Calculated properties

At the DFT (PBEsol) level, At2KNaSe6 (R3, no. 146) shows a cell volume per atom of 38.5 Å³ per atom.
At the MACE-MPA-0 (machine-learned potential) level, MoPd3 (R-3m, no. 166) shows a cell volume per atom of 15.4 Å³ per atom.
At the HSE06 hybrid DFT level, LaO6Sr2Ta (R-3, no. 148) shows a ρ_calc of 6.460 g/cm^3, an average nearest-neighbor distance ⟨d_NN⟩ of 2.136 angstrom, a cell length a of 6.051 angstrom, a c-axis lattice parameter of 14.38 angstrom and an average Sr-site bond length (3 nearest neighbors) of 2.492 angstrom.
According to DFT (PBEsol), RbSeTl (R3m, no. 160) has a hole conductivity effective mass (directional harmonic mean) of 0.843 m_e, a Hill shear modulus of 7.15 GPa, an aggregate Young's modulus Y (VRH) of 18.73 GPa, an elastic tensor component C11 of 22.86 GPa and an elastic tensor component C12 of 10.63 GPa.